DFT results

[r²SCAN+rVV10//rev-vdW-DF2] C2H5* on Ru(0001), slab area 1.02 × 10⁻¹⁴ cm² per cell: adsorbate formation energy averaged over the layer, 1.0 nm⁻², with chemical potentials set by CH4(g) and H2(g) = 0.72 eV, adsorbate formation energy averaged over the layer, 2.9 nm⁻², with chemical potentials set by CH4(g) and H2(g) = 0.76 eV, adsorbate formation energy averaged over the layer, 3.9 nm⁻², with chemical potentials set by CH4(g) and H2(g) = 0.79 eV, adsorbate formation energy averaged over the layer, 4.9 nm⁻², with chemical potentials set by CH4(g) and H2(g) = 0.87 eV, adsorbate formation energy averaged over the layer, 5.9 nm⁻², with chemical potentials set by CH4(g) and H2(g) = 0.91 eV, adsorbate formation energy averaged over the layer, 6.9 nm⁻², with chemical potentials set by CH4(g) and H2(g) = 1.04 eV
[r²SCAN+rVV10//rev-vdW-DF2] adlayer of Br atoms on Mo/Si-terminated t-MoSi2(110), slab area 1.25 × 10⁻¹⁴ cm² per cell (remark: not checked against measurements): average formation energy per adsorbed species at 0.8 per square nanometre, relative to Br2 in the gas phase = -2.18 eV, average formation energy per adsorbed species at 3.2 per square nanometre, relative to Br2 in the gas phase = -2.07 eV, average formation energy per adsorbed species at 5.6 per square nanometre, relative to Br2 in the gas phase = -2.01 eV, average formation energy per adsorbed species at 6.4 per square nanometre, relative to Br2 in the gas phase = -1.91 eV, average formation energy per adsorbed species at 7.2 per square nanometre, relative to Br2 in the gas phase = -1.81 eV
[optB88-vdW//rev-vdW-DF2] adlayer of iPr-amd on Al-terminated θ-CuAl2(001), 1.83 nm² cell, iPr-amd: N,N'-diisopropylacetamidinate (remark: not checked against measurements): E_f/adsorbate (mean) at 0.5 per nm², gas references CH4, NH3 and H2 = 4.51 eV, E_f/adsorbate (mean) at 1.1 per nm², gas references CH4, NH3 and H2 = 4.45 eV, E_f/adsorbate (mean) at 1.6 per nm², gas references CH4, NH3 and H2 = 4.50 eV, E_f/adsorbate (mean) at 2.2 per nm², gas references CH4, NH3 and H2 = 5.13 eV
[optB88-vdW//rev-vdW-DF2] Me-amd-covered Ni/Si-terminated NiSi(111), 1.54 nm² cell, Me-amd: N,N'-dimethylacetamidinate (remark: not checked against measurements; a forced packing, past saturation): E_f/adsorbate (mean) at 4.5 per nm², gas references CH4, NH3 and H2 = 3.72 eV
[RPBE//rev-vdW-DF2] Si-terminated (210) surface of HfSi (indexed with b < c < a) with a layer of adsorbed H atoms, slab area 1.07 × 10⁻¹⁴ cm² per cell (remark: not checked against measurements): average formation energy per adsorbed species at 0.9 per square nanometre, relative to H2 in the gas phase = -0.07 eV, average formation energy per adsorbed species at 3.7 per square nanometre, relative to H2 in the gas phase = -0.06 eV, average formation energy per adsorbed species at 5.6 per square nanometre, relative to H2 in the gas phase = -0.06 eV, average formation energy per adsorbed species at 7.5 per square nanometre, relative to H2 in the gas phase = -0.04 eV, average formation energy per adsorbed species at 13.1 per square nanometre, relative to H2 in the gas phase = -0.01 eV, average formation energy per adsorbed species at 15.0 per square nanometre, relative to H2 in the gas phase = -0.01 eV
[r²SCAN+rVV10//rev-vdW-DF2] an adlayer of CH2CHCH2 on Co/Si-terminated CoSi2(110), 1.21 nm² cell (remark: not checked against measurements): adsorbate formation energy averaged over the layer, 7.4 nm⁻², with chemical potentials set by CH4(g) and H2(g) = 3.33 eV
[RPBE//rev-vdW-DF2] IrSi(011) (Si termination, axes b < a < c) with a SiH adlayer, slab area 1.57 × 10⁻¹⁴ cm² per cell (remark: not checked against measurements; at best metastable in rev-vdW-DF2; lies above a mixture of thinner and denser layers in rev-vdW-DF2): adsorbate formation energy averaged over the layer, 11.4 nm⁻², with chemical potentials set by SiH4(g) and H2(g) = -0.16 eV
[r²SCAN+rVV10//rev-vdW-DF2] CN adsorbed on Al/Rh-terminated RhAl(110), slab area 1.01 × 10⁻¹⁴ cm² per cell (remark: not checked against measurements; may be far too high, as forms that rebuild the surface were set aside): E_f/adsorbate (mean) at 11.9 per nm², gas references CH4, NH3 and H2 = 3.45 eV, E_f/adsorbate (mean) at 13.8 per nm², gas references CH4, NH3 and H2 = 3.94 eV
[rev-vdW-DF2] C adlayer on the Si-terminated Mo5Si3(110) surface, slab area 1.01 × 10⁻¹⁴ cm² per cell (remark: not checked against measurements; lies above a mixture of thinner and denser layers in rev-vdW-DF2): adsorbate formation energy averaged over the layer, 4.0 nm⁻², with chemical potentials set by CH4(g) and H2(g) = 2.32 eV
[r²SCAN+rVV10//rev-vdW-DF2] an adlayer of atomic C on Al-terminated γ-TiAl(110), 1.37 nm² cell (remark: not checked against measurements; the surface itself rearranges; lies above a mixture of thinner and denser layers in rev-vdW-DF2; the slab's lower magnetic state isn't used): adsorbate formation energy averaged over the layer, 4.4 nm⁻², with chemical potentials set by CH4(g) and H2(g) = 1.57 eV, adsorbate formation energy averaged over the layer, 6.6 nm⁻², with chemical potentials set by CH4(g) and H2(g) = 1.56 eV
[r²SCAN+rVV10//rev-vdW-DF2] OH adsorbed on Al/Co-terminated CoAl(110), slab area 0.91 × 10⁻¹⁴ cm² per cell (remark: not checked against measurements; lies above a mixture of thinner and denser layers in rev-vdW-DF2; the slab's lower magnetic state isn't used): adsorbate formation energy averaged over the layer, 6.6 nm⁻², with chemical potentials set by H2O(g) and H2(g) = -1.02 eV, adsorbate formation energy averaged over the layer, 8.8 nm⁻², with chemical potentials set by H2O(g) and H2(g) = -1.01 eV
[RPBE//rev-vdW-DF2] F/C54-TiSi2(131) (atomic adlayer, Si/Ti-terminated surface, a < b < c), slab area 1.11 × 10⁻¹⁴ cm² per cell (remark: not checked against measurements): average formation energy per adsorbed species at 0.9 per square nanometre, relative to F2 in the gas phase = -4.47 eV, average formation energy per adsorbed species at 3.6 per square nanometre, relative to F2 in the gas phase = -4.15 eV, average formation energy per adsorbed species at 5.4 per square nanometre, relative to F2 in the gas phase = -3.92 eV, average formation energy per adsorbed species at 7.2 per square nanometre, relative to F2 in the gas phase = -3.79 eV, average formation energy per adsorbed species at 9.0 per square nanometre, relative to F2 in the gas phase = -3.73 eV, average formation energy per adsorbed species at 10.9 per square nanometre, relative to F2 in the gas phase = -3.66 eV
[RPBE//rev-vdW-DF2] an adlayer of CH3C on Mo(321), 1.11 nm² cell (remark: at best metastable in rev-vdW-DF2): adsorbate formation energy averaged over the layer, 12.6 nm⁻², with chemical potentials set by CH4(g) and H2(g) = 2.90 eV
[r²SCAN+rVV10//rev-vdW-DF2] adlayer of IrCp on Al/Ir-terminated IrAl(110), slab area 1.79 × 10⁻¹⁴ cm² per cell (remark: not checked against measurements): E_f per adsorbate at 0.6 nm⁻² (average, referenced to Ir(s), CH4(g) and H2(g)) = 5.90 eV, E_f per adsorbate at 1.1 nm⁻² (average, referenced to Ir(s), CH4(g) and H2(g)) = 6.01 eV, E_f per adsorbate at 1.7 nm⁻² (average, referenced to Ir(s), CH4(g) and H2(g)) = 6.05 eV, E_f per adsorbate at 2.2 nm⁻² (average, referenced to Ir(s), CH4(g) and H2(g)) = 6.09 eV, E_f per adsorbate at 2.8 nm⁻² (average, referenced to Ir(s), CH4(g) and H2(g)) = 6.11 eV, E_f per adsorbate at 3.4 nm⁻² (average, referenced to Ir(s), CH4(g) and H2(g)) = 6.17 eV
[rev-vdW-DF2] Cp-covered W(110), slab area 1.14 × 10⁻¹⁴ cm² per cell (remark: not checked against measurements; a forced packing, past saturation): adsorbate formation energy averaged over the layer, 4.4 nm⁻², with chemical potentials set by CH4(g) and H2(g) = 4.69 eV
[optB88-vdW//rev-vdW-DF2] F adlayer on the Si-terminated NiSi2(111) surface, slab area 1.15 × 10⁻¹⁴ cm² per cell (remark: not checked against measurements): average formation energy per adsorbed species at 0.9 per square nanometre, relative to F2 in the gas phase = -4.29 eV, average formation energy per adsorbed species at 2.6 per square nanometre, relative to F2 in the gas phase = -4.28 eV, average formation energy per adsorbed species at 5.2 per square nanometre, relative to F2 in the gas phase = -4.16 eV, average formation energy per adsorbed species at 7.8 per square nanometre, relative to F2 in the gas phase = -4.07 eV
[rev-vdW-DF2] adlayer of NiCp on Ni-terminated δ-Ni2Si(100) (axes b < a < c), slab area 1.57 × 10⁻¹⁴ cm² per cell (remark: not checked against measurements; lies above a mixture of thinner and denser layers in rev-vdW-DF2): E_f per adsorbate at 1.9 nm⁻² (average, referenced to Ni(s), CH4(g) and H2(g)) = 4.47 eV, E_f per adsorbate at 5.1 nm⁻² (average, referenced to Ni(s), CH4(g) and H2(g)) = 5.65 eV
[r²SCAN+rVV10//rev-vdW-DF2] CHC* on Ir(211), slab area 1.09 × 10⁻¹⁴ cm² per cell (remark: at best metastable in rev-vdW-DF2): adsorbate formation energy averaged over the layer, 10.1 nm⁻², with chemical potentials set by CH4(g) and H2(g) = 3.12 eV
[rev-vdW-DF2] an adlayer of SiH on Co(0001), 0.85 nm² cell (remark: not checked against measurements; lies above a mixture of thinner and denser layers in rev-vdW-DF2): adsorbate formation energy averaged over the layer, 4.7 nm⁻², with chemical potentials set by SiH4(g) and H2(g) = -1.21 eV, adsorbate formation energy averaged over the layer, 7.1 nm⁻², with chemical potentials set by SiH4(g) and H2(g) = -1.22 eV, adsorbate formation energy averaged over the layer, 10.6 nm⁻², with chemical potentials set by SiH4(g) and H2(g) = -1.15 eV, adsorbate formation energy averaged over the layer, 16.5 nm⁻², with chemical potentials set by SiH4(g) and H2(g) = -0.57 eV
[RPBE//rev-vdW-DF2] adlayer of N* on ScSi(010) (Sc/Si termination, c < a < b), slab area 1.16 × 10⁻¹⁴ cm² per cell (remark: not checked against measurements; the surface itself rearranges): average formation energy per adsorbed species at 14.6 per square nanometre, relative to N2 in the gas phase = -0.88 eV, average formation energy per adsorbed species at 15.5 per square nanometre, relative to N2 in the gas phase = -0.84 eV
[optB88-vdW//rev-vdW-DF2] adsorbed layer of CH3C on Si-terminated NbSi2(10-12), slab area 1.53 × 10⁻¹⁴ cm² per cell (remark: not checked against measurements): adsorbate formation energy averaged over the layer, 0.7 nm⁻², with chemical potentials set by CH4(g) and H2(g) = 1.31 eV, adsorbate formation energy averaged over the layer, 2.6 nm⁻², with chemical potentials set by CH4(g) and H2(g) = 1.39 eV, adsorbate formation energy averaged over the layer, 3.9 nm⁻², with chemical potentials set by CH4(g) and H2(g) = 1.51 eV, adsorbate formation energy averaged over the layer, 4.6 nm⁻², with chemical potentials set by CH4(g) and H2(g) = 1.63 eV
[rev-vdW-DF2] adlayer of TaCp on Al-terminated Al3Ta(110), slab area 1.4 × 10⁻¹⁴ cm² per cell (remark: not checked against measurements; a forced packing, past saturation): E_f per adsorbate at 5.0 nm⁻² (average, referenced to Ta(s), CH4(g) and H2(g)) = 6.02 eV
[optB88-vdW//rev-vdW-DF2] NH-covered Si-terminated ZrSi2(021) (c < a < b setting), slab area 0.92 × 10⁻¹⁴ cm² per cell (remark: not checked against measurements; the surface itself rearranges; at best metastable in rev-vdW-DF2): adsorbate formation energy averaged over the layer, 18.6 nm⁻², with chemical potentials set by NH3(g) and H2(g) = -0.23 eV
[r²SCAN+rVV10//rev-vdW-DF2] Si-terminated (210) surface of TiSi (indexed with b < c < a) with a layer of adsorbed Ti atoms, slab area 0.97 × 10⁻¹⁴ cm² per cell (remark: not checked against measurements; lies above a mixture of thinner and denser layers in rev-vdW-DF2; may include the slab's own magnetism; the program warned about an electronic state): average formation energy per adsorbed species at 12.3 per square nanometre, referred to solid titanium = 0.32 eV